Relaxed structures from a DFT study of a free-standing 0.71 nm thick (111) film of Au (Fm-3m); 3 atomic layers, with 6.8 H atoms/nm² adsorbed in an ordered layer on the top face

They can include metastable forms, forms that only their symmetry keeps from distorting, and reference structures, such as a clean host or a free molecule. Many lattices were held, and may come from another functional.

A film (6 Au and 1 H atoms), relaxed in PBEsol:
7
Lattice="4.3776 2.5274 0 -1.4592 2.5274 0 0 0 19.8" pbc="T T F"
Au 0.016 1.699 7.538
Au 2.944 1.71 7.556
Au 0.001 3.368 9.865
Au 2.939 3.385 9.886
Au 1.426 2.499 12.184
Au 2.881 5.025 12.242
H 0.041 0.054 13.827

A film (6 Au and 1 H atoms), relaxed in PBEsol:
7
Lattice="4.3776 2.5274 0 -1.4592 2.5274 0 0 0 19.8" pbc="T T F"
Au 2.8 1.749 7.609
Au -0.102 1.758 7.61
Au 2.812 3.44 9.915
Au 1.365 0.92 9.971
Au 4.302 2.615 12.254
Au 1.306 2.571 12.399
H 2.851 1.778 13.111

A film (6 Au and 1 H atoms), relaxed in r2SCAN:
7
Lattice="4.3776 2.5274 0 -1.4592 2.5274 0 0 0 19.8" pbc="T T F"
Au 2.795 1.745 7.524
Au -0.111 1.753 7.507
Au 2.814 3.441 9.892
Au 1.37 0.923 9.964
Au 4.308 2.619 12.284
Au 1.295 2.565 12.528
H 2.861 1.784 13.17

A film (6 Au and 1 H atoms), relaxed in PBEsol:
7
Lattice="4.3776 2.5274 0 -1.4592 2.5274 0 0 0 19.8" pbc="T T F"
Au -0.041 1.719 7.5
Au 2.868 1.714 7.492
Au 1.419 0.877 9.823
Au 2.873 3.401 9.837
Au 4.317 2.55 12.181
Au 1.458 2.585 12.262
H 1.386 0.858 13.027

A film (6 Au and 1 H atoms), relaxed in r2SCAN:
7
Lattice="4.3776 2.5274 0 -1.4592 2.5274 0 0 0 19.8" pbc="T T F"
Au -0.06 1.708 7.397
Au 2.858 1.708 7.4
Au 1.409 0.871 9.789
Au 2.859 3.393 9.833
Au 4.329 2.557 12.232
Au 1.489 2.602 12.386
H 1.397 0.864 13.085
